Computed values

| Compound | Symmetry | Method | Result |
|---|---|---|---|
| Rh2NiTe2 | Ibam | r²SCAN | Vzz(Te) 6.76 ×10²¹ V/m²; Te quadrupolar asymmetry parameter ηQ 0.68 |
| α-Li3N | - | r²SCAN | Vzz(N) 1.24 ×10²¹ V/m²; N quadrupolar asymmetry parameter ηQ 0.00; N NQCC (absolute value) 0.610 MHz; highest ν_NQR(N) 0.458 MHz |